At the DFT (PBEsol) level, CdHgZn3S5 (space group R3m) shows an effective mass of electrons of 0.11 m₀.